Crystal, Space group, System, Functional, Median optical transition energy [eV]
AuAlSnSe4, No. 5, I-4 configuration, TASK, 5.164